Simulation summary

## orthorhombic Nb₂InBaN₅ (space group Cmcm, #63)
r2SCAN meta-GGA results
volume: 13 Å³/atom

## tetragonal Nb₃Sr₄O₁₀ (space group I4/mmm, #139)
r2SCAN meta-GGA results
volume: 14 Å³/atom